With r2SCAN+rVV10, we obtain for YbMg₂Bi₂ [P3̄m1] a colour CIELAB (L*) of 69, a colour CIELAB (a*) of 0.00, a colour CIELAB (b*) of -10 and a colour CIELAB (C*) of 10.